Calculated properties

According to PW6B95-D3(BJ)//ωB97X-D3(BJ), the reactant complex of the gas-phase ligand exchange ScBr3 + SiH2I2 → ScBr2I + SiH2BrI (singlet) (remark: not checked against measurements) has a ΔH_298 with respect to the isolated reactants of -76.3 kJ mol⁻¹.
At the HSE06 hybrid DFT level, a N_Ge-Si_Ge pair in Ge (at the measured lattice, charge 0, spin 1/2, about Cs symmetry, nucleus: Si with 1 N at 1.80 Å and 3 Ge at 2.42 to 2.50 Å, part of the defect, 3.8 Å from the atom with the most spin) (remark: the isotropic part lacks core polarization) shows a ²⁹Si principal hyperfine coupling constant (smallest in magnitude) of 0.42 MHz, a ²⁹Si principal hyperfine coupling constant (intermediate in magnitude) of 2.74 MHz and a largest-magnitude principal value of the ²⁹Si hyperfine tensor of 3.12 MHz.
According to HSE06 on r2SCAN geometries, Zn2SnO4 (P4122) with Cl on 6.25% of the O sites (3.1×10²¹ cm⁻³) (periodic array of neutral dopants, site beside 3 Zn and 1 Sn, at the undoped r2SCAN lattice, no spin-orbit coupling) (remark: this method missed its lab check) has an optical effective mass along the c axis (undoped host, rigid bands, same electron concentration) of 0.556 m₀ and a m_opt,⊥c (undoped host, RBA, matched electron concentration) of 0.573 m₀.
At the r2SCAN ΔSCF level, La on Zr's site next to a vacancy of O in monoclinic ZrO2 (space group P21/c) (charge -1, on the O site with 3 Zr at 2.05 to 2.16 Å, atom: Zr with 6 O at 2.10 to 2.36 Å, 2.0 Å from the defect) (remark: such values missed their lab check, which had only other elements) shows a change in zirconium 3d binding energy from its perfect-crystal value of -1.22 eV, an initial-state Zr 3d binding-energy shift with respect to the pristine crystal of -0.55 eV and a final-state relaxation contribution to the Zr 3d BE shift from the perfect-lattice value of -0.67 eV.
According to PBEsol ΔSCF on r2SCAN+rVV10 geometries, a surface Al atom (bonded to 3 O, and to O of the adsorbate; 0.2 Å below the adsorbate-free surface's top heavy atom) beside intact adsorbed EtOH on bare a-Al2O3 (θ = 0.90 nm⁻²) (remark: one small patch, and a learned potential made the glass; its calibration, in a metal, may not carry over; at best metastable, as a reacted form is lower) has an Al 2p3/2 BE (vs. E_vac of the adsorbate-free surface, one-point calibration to experiment) of 79.35 eV.
At the B3LYP-D4/C-PCM with 12 explicit outer waters level, aqueous [La(C10H12N2O8)(H2O)3]⁻ (roughly capped square antiprismatic, singlet, ligand bound by 2 amine N and 4 carboxyl O; ligand, in any protonation state: ethylenediaminetetraacetate) shows an average La–O(carboxyl) bond length of 2.548 angstrom, a d_av(La–N_amine) of 2.851 angstrom, a mean La–O(aqua) distance of 2.706 angstrom, a number of H-bonds donated by the solute to the outer waters of 6 and a number of solute–outer water hydrogen bonds with the solute as acceptor of 11.
According to HSE06 hybrid DFT, a C_O-P_Si pair in α-quartz SiO2 (space group No. 154) (charge-state-specific ground-state geometry) (remark: the supercell may bias an open shell's anisotropy; not checked against measurements) has a lowest principal value of the force dipole tensor at defect charge q = +1, Fermi level at the top of the valence band (positive when it dilates the crystal) of -2.5 eV, an elastic dipole tensor, middle principal component, q = +1, E_F at VBM, positive if the defect expands the lattice of -1.1 eV and a highest principal component of the elastic dipole tensor, P_max (charge state +1, Fermi level at the valence band maximum, positive for expansion of the host) of 3.5 eV.
According to ωB97M-V/SMD//B3LYP-D4 with no outer waters and a literature proton hydration energy, the one-electron reduction of aqueous [NiCl(H2O)5]²⁺ to [NiCl(H2O)5]⁺ (remark: this method missed its lab check; the method's mean absolute error on like measurements is 0.49 V; spin-contaminated) has an E⁰ vs. standard hydrogen electrode of 3.33 V.
According to RPBE//rev-vdW-DF2, the reaction CH3CH2I* → CH3CHI* + H* on Mo(110) precovered with 10.7 CO per nm² (1.12 nm² cell) (remark: the layer rearranges into a higher form than its reference, and a lower one may exist; an adsorbed state may be short-lived) has a transition-state energy relative to the separately adsorbed products of 0.58 eV.
According to PBEsol ΔSCF on r2SCAN+rVV10 geometries, a surface W atom (bonded to 2 O and 10 W, and to N of the adsorbate; 1.1 Å below the adsorbate-free surface's top heavy atom) beside the adsorbed product of the step N2H4 → NHNH2* + H* (N2H4 dissociates at a bond to H) on 0.5 ML O(3-fold hollow)/W(110)-(2×1) (θ = 0.88 nm⁻²) (remark: its lab check passed, but had no case like this; the product may have lower forms) has a binding energy of the W 4f7/2 photoemission line (zero at the Fermi level, calibrated using one measured line) of 31.80 eV and a ΔE_B(W 4f7/2) relative to the substrate line of 0.41 eV.
According to HSE06 hybrid DFT, a La_Hf-P_Si pair in zircon-type HfSiO4 (charge +1, spin 1/2, about C2v symmetry, nucleus: O with 1 Si at 1.61 Å and 2 Hf at 2.09 to 2.34 Å, 4.18 Å from the atom with the most spin, mean of 2 alike) has an isotropic ¹⁷O hyperfine constant A_iso of -7.56 MHz, an anisotropic ¹⁷O hyperfine coupling constant b (A∥ = a + 2b) of -13.2 MHz, a ¹⁷O quadrupole coupling constant of 3.41 MHz, a η_Q of 0.36, a Voronoi atomic spin population ρ of 0.077 electrons and an atomic s spin population ρ_s (PAW sphere) of 0.002 electrons.
At the LAK on r2SCAN geometries level, an O atom (bonded to 4 In; 3.99 Å from the defect) at an O vacancy holding one H (charge +1; as H on metal; the missing O was bonded to 2 In and 1 Ga; nearest metals Ga at 1.8 Å, In at 2.1 Å, In at 2.6 Å, In at 3.2 Å and In at 3.7 Å) in In-Ga-Zn oxide (amorphous, 3:1:1 metal atomic ratio) (remark: such values missed their lab check; a learned potential made the glass) shows a C_Q(¹⁷O) of 2.82 MHz.
According to r2SCAN-D4/SMD//B3LYP-D4, the aqueous cleavage of the Si-N bond of SiF3-NHSiH3 (a cluster model of silicon nitride) by HF (1 further explicit water, etchant at 1 mol/L, associative path) (remark: this method missed its lab check; rough, as its top isn't a saddle; ωB97M-V's Si-N barriers are far below those from measured etch rates) has an effective activation Gibbs energy at 25 °C (maximum rise above the lowest preceding minimum, reactants included) of 48.6 kJ mol⁻¹ and a log10 k (Eyring, per bond, k in s⁻¹, 25 °C, 1 M etchant) of 4.3.
According to RPBE-D3//r2SCAN+rVV10, ClF3 adsorbed on a β-Si3N4(0001) surface terminated with 6.0 OH nm⁻² and 6.0 NH nm⁻² (adsorbed as the whole molecule, 0.67 per square nanometre) (remark: not checked against measurements; the surface is metastable, as it has a lower form; at best metastable, as a reacted form is lower in r2SCAN+rVV10) has an adsorption energy E_ads (negative = exothermic) of -0.46 eV.
According to r2SCAN+rVV10, a Cl atom (bonded to Mo) of intact adsorbed MoO2Cl2 on hydroxylated (-111) surface of monoclinic HfO2 (2.3 terminal OH/nm², 2.3 bridging OH/nm², 2.3 H2O/nm²) (θ = 0.76 nm⁻²) (remark: a bond of the surface opens) has a chlorine–molybdenum bond length of 2.30 angstrom and a vertical position with respect to the top non-H surface atom prior to adsorption of 2.7 angstrom.
According to r2SCAN+rVV10 with HSE06 band edges, Nb_In in InSb (remark: a lower state may be missing; a charge may not be stable; this method missed its lab check) has a most positive stable charge state of 1 e.
At the LAK on r2SCAN geometries level, a Ga atom (bonded to 5 O; 3.45 Å from the defect) at an O vacancy with one H 2.1 Å away (charge -1; as H on metal; the missing O was bonded to 3 Ga; the metals nearest to the vacant site are Ga at 1.5 Å, Ga at 1.7 Å, Ga at 2.5 Å, Ga at 3.5 Å and Zn at 3.5 Å) in amorphous oxide of Ga and Zn in the atomic ratio 5:1 (remark: such values missed their lab check; a learned potential made the glass; metals trap two of the electrons) shows a ⁷¹Ga quadrupole coupling C_Q (eQV_zz/h) of 10.9 MHz.
At the RPBE + transition-state theory with a kT/h prefactor level, a Si dangling bond (backed by three C) near the interface of SiO2 on 4H-SiC(11-20) (0.8 Å into the 4H-SiC from interface 1, total charge 0, reaction: Si-H + HF → Si-F + H2) (remark: one path at one site in one model; not checked against measurements) shows a log10(k_f/s⁻¹) with zero-point energy correction at 125 °C of -9.1, a log10(k_f/s⁻¹) with zero-point energy correction at 400 °C of 0.1, a log10 of the backward rate constant in s⁻¹, including ZPE correction, at 125 °C of -1.4 and a log10 of the backward rate constant in s⁻¹, including ZPE correction, at 400 °C of 4.7.
According to r2SCAN+rVV10//rev-vdW-DF2, the reaction AlH(N(CH3)2)* → AlH* + N(CH3)2* on Al/Ru-terminated RuAl(110) (remark: this method puts whole depositions too far uphill; the slab's lower magnetic state isn't used) has a ΔE_r (each adsorbed species calculated separately) of 0.77 eV.
According to r2SCAN on r2SCAN+rVV10 geometries, the adsorbed product of the step O-H* + O-Ti(NEt2)3* → (O)2Ti(NEt2)2* + HNEt2 (earlier: Ti(NEt2)4 binds at O-H and loses NEt2 as HNEt2) on hydroxylated anatase TiO2(001), with 4.7 terminal OH per nm² (coverage 0.78 per nm²) (remark: the real surface's full reconstruction is left out; the product may have lower forms) has a ΔE_vac relative to the adsorbate-free surface of -0.95 eV.
At the r2SCAN meta-GGA level, Os diffusion by exchange with a vacancy in Ni3Si (space group No. 221) (substitutional on the Ni site, paired with a Ni vacancy, chemical potentials limited by the elemental phases or spontaneous vacancy formation, competing compounds neglected) (remark: this method missed its lab check; diffusion in real samples may be far faster) shows an activation energy for diffusion including vacancy formation in the nickel-rich limit of 2.86 eV and an activation energy for diffusion including vacancy formation in the silicon-rich limit of 2.28 eV.
According to r2SCAN meta-GGA, a Ga atom (bonded to 4 O; to 5 O without the defect; 2.14 Å from the defect) at an O vacancy with two H 3.9 and 4.1 Å away (charge 0; as two H on metals; the missing O was bonded to 3 Ga; the metals nearest to the vacant site are Ga at 2.1 Å, Ga at 2.1 Å, Ga at 2.8 Å, Ga at 2.9 Å and Ga at 2.9 Å) in amorphous oxide of In and Ga in the atomic ratio 1:5 (remark: such values missed their lab check; a learned potential made the glass; includes a lasting rearrangement of the glass) has a ⁷¹Ga quadrupole coupling C_Q (eQV_zz/h) of -20.3 MHz and an asymmetry parameter η of the electric field gradient tensor of 0.53.
According to B3LYP-D4/C-PCM, the MoO3 model cluster MoO2(OH)-OMoO2OH at the second transition state of its molybdenum–oxygen bond scission by H3PO4 in aqueous medium (no further explicit waters, etchant at 1 mol/L, a path on which the metal first binds the new group; at this point: H transfer) has a distance between the central Mo and the leaving O of 2.166 angstrom and an imaginary frequency magnitude of 609 1/cm.
At the DD-PBE0 + transition-state theory with r2SCAN prefactors level, V_O in amorphous In-Sn-O (In:Sn = 1:1 at. ratio) (site mean) (remark: a learned potential made the glass; not checked against measurements) shows a log10(rate/s⁻¹) at T = 100 °C, vacancy migration by the lowest-barrier single hop, charge +2 of 4.3, a log10(rate/s⁻¹) at T = 250 °C, vacancy migration by the lowest-barrier single hop, charge +2 of 6.8 and a log10(rate/s⁻¹) at T = 400 °C, vacancy migration by the lowest-barrier single hop, charge +2 of 8.2.
According to RPBE, an isolated S adatom on Cu(110) (remark: not checked against measurements) has an adatom adsorption energy E_ads (gas-phase atom as zero, negative if bound) of -4.366 eV.
At the HSE06 hybrid DFT level, a Be_Al-Ti_Al pair in AlN (charge-state-specific ground-state geometry) (remark: not checked against measurements) shows a lowest principal elastic dipole moment at charge 0 (positive sign: defect expands the lattice) of -4.5 eV, an intermediate principal elastic dipole component, charge 0 (sign convention: positive = expansive) of -1.9 eV and a maximum eigenvalue of the elastic dipole tensor P_ij for q = 0 (positive = expansive) of -1.3 eV.
At the r2SCAN-D4/SMD//B3LYP-D4 level, the aqueous cleavage of the Si-O bond of Si(OH)2-O in the ring Si(OH)2O(Si(OH)2O)2 (a cluster model of strained SiO2) by water (helped by H3PO4) (3 further explicit waters, etchant at 1 mol/L, associative path) (remark: this method missed its lab check) shows a free energy of the pre-reaction complex with respect to the isolated reactants at 25 °C of -7.3 kJ mol⁻¹ and a relative Gibbs energy of the post-reaction complex (25 °C, separated reactants as zero) of 7.9 kJ mol⁻¹.
At the r2SCAN meta-GGA level, B on Ga's site next to Be on Ga's site in wurtzite GaN (space group P63mc) (in its lowest form at each charge) (remark: not checked against measurements) shows a defect relaxation volume for q = 0 of -16.0 Å3, a formation energy sensitivity to equibiaxial tensile strain in the (001) plane for the defect with charge 0, ∂E_form/∂ε of 370 meV/%, a strain derivative of the defect formation energy for uniaxial stress along [100] (tensile strain positive), charge state 0, minimum over defect orientations of 123 meV/% and a strain derivative of the defect formation energy for uniaxial stress along [100] (tensile strain positive), charge state 0, maximum over defect orientations of 128 meV/%.
At the r2SCAN+rVV10 level, antipolar orthorhombic (Pbca) ZrO2 with Se on 3.12% of the anion sites (fully relaxed Zr32O62Se2 supercell) shows a Bader charge of Zr (average) of 2.66 e, a Bader charge of O (average) of -1.34 e and a Bader charge of Se (average) of -1.02 e.
At the r2SCAN meta-GGA level, Ti5Si3 (space group P63/mcm) (Mn5Si3-type structure, in shear on (01-10) along [0001], other stresses relaxed) shows a deformation energy (21% strain in shear) of 195.1 meV per atom, a deformation energy (22.8% strain in shear) of 224.2 meV per atom, a deformation energy (24.5% strain in shear) of 254.0 meV per atom, a deformation energy (25.4% strain in shear) of 268.5 meV per atom, a deformation energy (26.2% strain in shear) of 282.3 meV per atom and a deformation energy (28% strain in shear) of 308.3 meV per atom.
At the G0W0@ωB97X-D3(BJ)//ωB97X-D3(BJ) level, gaseous SnH3(OSiMe3) (name: trihydrido(trimethylsiloxo)tin) (remark: not checked against measurements) shows a negative of the energy of occupied level 2 relative to vacuum, counted from the highest, degenerate levels grouped of 10.4 eV, a negative of the energy of occupied level 3 relative to vacuum, counted from the highest, degenerate levels grouped of 11.6 eV, a negative of the energy of occupied level 4 relative to vacuum, counted from the highest, degenerate levels grouped of 12.6 eV, a negative of the energy of occupied level 5 relative to vacuum, counted from the highest, degenerate levels grouped of 12.8 eV, a negative of the energy of occupied level 6 relative to vacuum, counted from the highest, degenerate levels grouped of 13.5 eV and a negative of the energy of occupied level 7 relative to vacuum, counted from the highest, degenerate levels grouped of 13.9 eV.
At the r2SCAN meta-GGA level, an O_C-Vac_C pair in 4H-SiC (hexagonal and quasi-cubic C sites, net spin 0 μB at charge 0 and 1 μB at charge -1, metastable configuration at charge 0) (remark: this method missed its lab check) shows a charge-state transition level (0/-) referenced to the VBM of 2.50 eV and a charge-state transition level (0/-) under the CBM of 0.11 eV.